Computed values

At the DFT (PBEsol) level, Nb2Si [P63/mmc] (on the lattice of Hf2Si) shows a product of resistivity and electron mean free path along the c direction of 13.10 10⁻¹⁶ Ω m².

According to DFT (LDA), TiSi2C3 [P3m1] (remark: doubtful) has an electron effective mass m* of 0.94 m_0.